DFT-LDA predicts that Sc4Pb3Ge in No. 8 has an electronic DOS in a window of about ±0.4 eV centered on the Fermi energy of 0.577 states/eV per atom and an E_mix (ref. ScPb and ScGe, both Cmcm) of 50.38 meV/atom.
HSE06 hybrid DFT gives HgSb2 in No. 164 an electronic DOS in a window of about ±0.4 eV centered on the Fermi energy of 0.273 states/eV per atom.
DFT (PBEsol) gives Sr4Ir4CdInSi2 in I4mm an electronic DOS in a window of about ±0.4 eV centered on the Fermi energy of 0.413 states/eV per atom.
r2SCAN meta-GGA predicts that IrRh5Co4 in Cmmm (remark: not the ground state) has an electronic DOS in a window of about ±0.4 eV centered on the Fermi energy of 1.107 states/eV per atom, a spin polarisation near the Fermi level of -24.52 % and a largest atomic spin magnetic moment of 2.231 Bohr magnetons.
DFT (PBEsol) gives Hf2ZrGa3Al6 in Fmmm (+1.6% biaxial strain in the (001) plane) an electronic DOS in a window of about ±0.4 eV centered on the Fermi energy of 0.313 states/eV per atom, a strain-induced change in total energy of 7.763 meV/atom and a direction-averaged in-plane stress σip (positive for tension) of 4.374 GPa.
DFT (PBEsol) predicts that Cu3SbTe4 in No. 12 has an electronic DOS in a window of about ±0.4 eV centered on the Fermi energy of 0.418 states/eV per atom and a maximum zone-centre vibrational frequency of the computational cell of 204.5 cm-1.
GFN1-xTB (tight binding) gives Ge3C in No. 115 an electronic DOS in a window of about ±0.4 eV centered on the Fermi energy of 0.098 states/eV per atom and an enthalpy of mixing ΔH_mix with respect to pure Fd-3m germanium and Fd-3m carbon of 783.0 meV/atom.
HSE12 gives Y2O in No. 70 an electronic DOS in a window of about ±0.4 eV centered on the Fermi energy of 0.370 states/eV per atom.